Simulation summary

rhombohedral GeSb₂Te₄ (space group R3m, no. 160) by HSE06 hybrid DFT -> computed smallest direct gap 0.411 eV
SiGe (space group Imm2), (010) surface, 17.8 Å film, hydrogen-capped by GGA-PBEsol -> ionization potential 4.42 eV